DFT results

With r2SCAN+rVV10, we obtain for CaCl2(010)/trigonal SiO2(01-11) a shortest distance across of 2.04 Å.